First-principles data

Formula & Symmetry & Method & Remark & Mixing energy relative to NbC and NbSi in the Fm$\bar{3}$m structure [meV per atom] \\
\hline
Nb$_4$Si$_3$C & Pm$\bar{3}$m & GGA-PBE & doubtful: the cell and its end members may not have kept one structure & 277.7 \\